DFT results

formula; functional; remark; result
GaSb, doped with 10^20.01 cm⁻³ Cd, grown at 700 °C with anion share 0.9; HSE (33% exact exchange) with Kumagai-Oba correction; -; acceptor level 0.0128 eV
cubic GaN, doped with 10^16.2 cm⁻³ Mg and 10^19 cm⁻³ In, grown at 1400 °C with anion share 1 and 10^0 bar of hydrogen; VASP (PBEsol with hybrid band edges); hydrogen from H2 or its compound with the anion, whichever gives it the lower chemical potential; acceptor level 0.127 eV
Li-doped Cu2O (10^18.5 cm⁻³) grown at 1100 °C with an anion share of 0.3; HSE06 with PBEsol spin-orbit and vibrational shifts; -; acceptor level 0.145 eV
Na-doped CuI (10^16 cm⁻³) grown at 350 °C with an anion share of 0.69; HSE (33% exact exchange) with PBEsol spin-orbit shift; -; acceptor level 0.150 eV
Si:Ga (N_Ga = 10^19.3 cm⁻³, T_growth = 950 °C); HSE (25% exact exchange in Si, 33% in Ge); -; acceptor level 0.0513 eV
c-GaN with 10^16 cm⁻³ of Mg incorporated during growth (1000 °C, anion share 1, 10^−1 bar hydrogen) and a subsequent anneal at 615 °C; HSE (33% exact exchange); hydrogen from H2 or its compound with the anion, whichever gives it the lower chemical potential; acceptor level 0.351 eV
Mg-doped AlN (10^16 cm⁻³) grown at 750 °C with an anion share of 1; VASP (PBEsol with hybrid band edges); -; acceptor level 1.22 eV
Li-doped CuBr (10^15.1 cm⁻³) grown at 200 °C with an anion share of 1; HSE (33% exact exchange) with PBEsol spin-orbit shift; -; acceptor level 0.238 eV
Nb-doped WS2 (10^20.7 cm⁻³) grown at 1100 °C with an anion share of 0.8; HSE06 with charged-cell correction; -; acceptor level 0.177 eV
MgTe with 50% ZnTe, doped with 10^18 cm⁻³ P, grown at 600 °C with anion share 0; VASP (PBEsol); -; acceptor level 0.126 eV
Ge:Ga,Sb grown at 900 °C with [Ga] = 10^20.5 cm⁻³ and [Sb] = 10^20.1 cm⁻³; VASP (PBEsol); -; "acceptor level 0.00790 eV; log10 of the solubility per cm³ 21.01"
solid solution of 20 mol% AlSb in GaSb, Be-doped at a level of 10^19.87 cm⁻³, grown under hydrogen (10^−3 bar, 700 °C, anion share 0.92) and thermally annealed at 350 °C; HSE (33% exact exchange) with PBEsol spin-orbit shift; -; acceptor level 0.0146 eV
CuGaSe2 doped with lithium (10^16 atoms/cm³) and silver (10^20.7 atoms/cm³), grown in 10^−2 bar of hydrogen at 710 °C (anion share 1, copper share 0.8) and subsequently heat-treated at 400 °C; HSE (33% exact exchange); -; acceptor level 0.0408 eV
sample of SnS grown at 300 °C (anion share 1) with 10^18.52 Na and 10^18.4 Pb dopant atoms per cubic centimeter; HSE (33% exact exchange); -; acceptor level 0.00140 eV
crystal of GeO2 grown under hydrogen at 10^0 bar, anion share 1 and a temperature of 600 °C, with aluminum doping of 10^16.3 per cm³; VASP (PBEsol); hydrogen from H2 or its compound with the anion, whichever gives it the lower chemical potential; acceptor level 0.112 eV
CuScO2, doped with 10^19.6 cm⁻³ Mg, grown at 450 °C with anion share 1 and copper share 0.5 and 10^−0.5 bar of hydrogen, annealed at 450 °C; VASP (PBEsol with hybrid band edges); hydrogen from H2 or its compound with the anion, whichever gives it the lower chemical potential; acceptor level 0.256 eV
CuInSe2 with Zn impurities at 10^20.7 cm⁻³, obtained under growth conditions of T = 950 °C, anion share 0.85 and Cu share 1; our DFT code (r2SCAN); -; "acceptor level 0.0386 eV; log10 of the solubility per cm³ 21.44; supersaturation -0.212 eV"
SnO2, doped with 10^18 cm⁻³ In, grown at 1000 °C with anion share 1 and 10^0 bar of hydrogen; VASP (PBEsol with hybrid band edges); hydrogen from H2 or its compound with the anion, whichever gives it the lower chemical potential; acceptor level 0.237 eV
lithium-doped ZnO with a dopant concentration of 10^18 cm⁻³, annealed at 1000 °C after growth at 1300 °C, an anion share of 1 and a hydrogen partial pressure of 10^0 bar; VASP (PBEsol with hybrid band edges); hydrogen from H2 or its compound with the anion, whichever gives it the lower chemical potential; acceptor level 0.400 eV
Na-doped SnSe (10^19 cm⁻³) grown at 400 °C with an anion share of 1; HSE (33% exact exchange); -; acceptor level 0.00300 eV
P-doped ZnTe (10^17.65 cm⁻³) grown at 450 °C with an anion share of 0.35; HSE (33% exact exchange) with Kumagai-Oba correction; -; acceptor level 0.0447 eV
4H-SiC crystal grown in hydrogen (10^−1 bar, 2200 °C, anion share 1) with Al incorporated at 10^19.95 cm⁻³; HSE06 with charged-cell correction; hydrogen from H2 or its compound with the anion, whichever gives it the lower chemical potential; acceptor level 0.213 eV
cubic GaN with 20% cubic AlN, doped with 10^16.2 cm⁻³ Mg, grown at 1400 °C with anion share 1 and 10^0 bar of hydrogen, annealed at 800 °C; VASP (PBEsol with hybrid band edges); hydrogen from H2 or its compound with the anion, whichever gives it the lower chemical potential; acceptor level 0.190 eV
c-BN with 10^19.1 cm⁻³ of Be incorporated during growth (1700 °C, anion share 1, 10^−1 bar hydrogen) and a subsequent anneal at 700 °C; HSE (25% exact exchange, 33% in cubic BN); hydrogen from H2 or its compound with the anion, whichever gives it the lower chemical potential; acceptor level 0.251 eV
S-doped (10^15 cm⁻³) CuI alloyed with 10% CuBr and grown at 200 °C with an anion share of 0.68; HSE (33% exact exchange) with PBEsol spin-orbit shift; -; acceptor level 0.347 eV
Nb-doped WSe2 (10^20.64 cm⁻³) grown at 1100 °C with an anion share of 0.7; HSE06 with charged-cell correction; -; acceptor level 0.139 eV
CuGaO2 with Mg impurities at 10^20.6 cm⁻³, obtained under growth conditions of T = 520 °C, anion share 0.7 and Cu share 1; our DFT code (r2SCAN); -; acceptor level 0.452 eV
CuAlO2 with Mg impurities at 10^19.3 cm⁻³, obtained under growth conditions of T = 700 °C, anion share 1 and Cu share 0; VASP (PBEsol); -; "acceptor level 0.541 eV; log10 of the compensating charge per cm³ 14.08"
beryllium-doped Ga2O3 with a dopant concentration of 10^16 cm⁻³, annealed at 750 °C after growth at 750 °C, an anion share of 1 and a hydrogen partial pressure of 10^0 bar; our DFT code (r2SCAN); hydrogen from H2 or its compound with the anion, whichever gives it the lower chemical potential; acceptor level 0.385 eV
sample of Cu2O grown at 1100 °C (anion share 0.85) with 10^15 N and 10^20.7 Ag dopant atoms per cubic centimeter; our DFT code (r2SCAN); -; "acceptor level 0.160 eV; supersaturation -0.00448 eV"
zinc-doped GaSb with a dopant concentration of 10^20.56 cm⁻³, annealed at 350 °C after growth at 700 °C, an anion share of 0.6 and a hydrogen partial pressure of 10^−3 bar; HSE (33% exact exchange) with PBEsol spin-orbit shift; -; acceptor level 0.0106 eV
solid solution of 10% Ge in Si grown at 900 °C and containing 10^18.5 B dopant atoms per cm³; HSE (25% exact exchange in Si, 33% in Ge); -; acceptor level 0.0262 eV